Calculated properties

LaPtSn (space group P-6m2, hexagonal), (11-20) plane strained biaxially by -1.2%; HSEsol (remark: without LO-TO splitting); highest Γ-point phonon frequency 184 cm^-1